Computed values

LaYNi4Sn2 in P-6m2 | DFT-r2SCAN | reflectance (450 nm) 41 % | reflectance (550 nm) 47 % | reflectance (633 nm) 51 % | reflectance (650 nm) 51 %
AgCu3Sr2Sb4 in P-4m2 | DFT-r2SCAN | reflectance (450 nm) 45 % | reflectance (550 nm) 40 % | reflectance (633 nm) 32 % | reflectance (650 nm) 31 %
Ta4GeC2P in P-6m2 | DFT-r2SCAN | reflectance (450 nm) 50 % | reflectance (550 nm) 54 % | reflectance (633 nm) 58 % | reflectance (650 nm) 57 %
PtRh2Mg3 in P-3m1 | DFT-r2SCAN | reflectance (450 nm) 56 % | reflectance (550 nm) 62 % | reflectance (633 nm) 64 % | reflectance (650 nm) 64 %
Al4Ga2Ag5 in C2/m | DFT-r2SCAN | reflectance (450 nm) 73 % | reflectance (550 nm) 75 % | reflectance (633 nm) 76 % | reflectance (650 nm) 76 %
Pd4La2Ge3P in P-4m2 | DFT-r2SCAN | reflectance (450 nm) 42 % | reflectance (550 nm) 48 % | reflectance (633 nm) 47 % | reflectance (650 nm) 47 %
IrScSi in P-62m | DFT-r2SCAN | reflectance (450 nm) 42 % | reflectance (550 nm) 43 % | reflectance (633 nm) 52 % | reflectance (650 nm) 52 %
Sc3Zr2S8 in C2/m | DFT-r2SCAN | reflectance (450 nm) 34 % | reflectance (550 nm) 31 % | reflectance (633 nm) 27 % | reflectance (650 nm) 26 %
TaTl5Se6 in C2/m | r²SCAN+rVV10 | reflectance (450 nm) 34 % | reflectance (550 nm) 37 % | reflectance (633 nm) 38 % | reflectance (650 nm) 38 %
Al2Au2MgY in P-3m1 | DFT-r2SCAN | reflectance (450 nm) 48 % | reflectance (550 nm) 40 % | reflectance (633 nm) 56 % | reflectance (650 nm) 60 %
CH3NH3InI3 in Pm | r²SCAN+rVV10 | reflectance (450 nm) 15 % | reflectance (550 nm) 12 % | reflectance (633 nm) 11 % | reflectance (650 nm) 10 %
Zn3Pd2Sr3 in Cmcm | DFT-r2SCAN | reflectance (450 nm) 57 % | reflectance (550 nm) 63 % | reflectance (633 nm) 60 % | reflectance (650 nm) 60 %
CuBa2As3 in Fmmm | r²SCAN+rVV10 | reflectance (450 nm) 42 % | reflectance (550 nm) 41 % | reflectance (633 nm) 41 % | reflectance (650 nm) 41 %
CuCoTi in Cmcm | DFT-r2SCAN | reflectance (450 nm) 58 % | reflectance (550 nm) 61 % | reflectance (633 nm) 59 % | reflectance (650 nm) 59 %
Cu2RhCa2 in Immm | DFT-r2SCAN | reflectance (450 nm) 52 % | reflectance (550 nm) 55 % | reflectance (633 nm) 57 % | reflectance (650 nm) 58 %
YPt2B2 in C2/c | DFT-r2SCAN | reflectance (450 nm) 38 % | reflectance (550 nm) 44 % | reflectance (633 nm) 47 % | reflectance (650 nm) 47 %
InPd2Te3 in P-3m1 | r²SCAN+rVV10 | reflectance (450 nm) 59 % | reflectance (550 nm) 65 % | reflectance (633 nm) 66 % | reflectance (650 nm) 66 %
Ni4Ga3Al in R3 | DFT-r2SCAN | reflectance (450 nm) 49 % | reflectance (550 nm) 55 % | reflectance (633 nm) 52 % | reflectance (650 nm) 50 %
InZn4Ag5 in P4/mmm | DFT-r2SCAN | reflectance (450 nm) 74 % | reflectance (550 nm) 71 % | reflectance (633 nm) 73 % | reflectance (650 nm) 73 %
AgPd3Ba4 in Pmm2 | DFT-r2SCAN | reflectance (450 nm) 42 % | reflectance (550 nm) 42 % | reflectance (633 nm) 43 % | reflectance (650 nm) 42 %
RuScLaO6 in P312 | DFT-r2SCAN | reflectance (450 nm) 28 % | reflectance (550 nm) 29 % | reflectance (633 nm) 23 % | reflectance (650 nm) 23 %
BiGa4 in Imma | DFT-r2SCAN | reflectance (450 nm) 85 % | reflectance (550 nm) 84 % | reflectance (633 nm) 84 % | reflectance (650 nm) 84 %
Ti6C5F in C2/m | DFT-r2SCAN | reflectance (450 nm) 42 % | reflectance (550 nm) 37 % | reflectance (633 nm) 38 % | reflectance (650 nm) 38 %
Zn2Ag3Mg in Cmmm | DFT-r2SCAN | reflectance (450 nm) 60 % | reflectance (550 nm) 61 % | reflectance (633 nm) 73 % | reflectance (650 nm) 78 %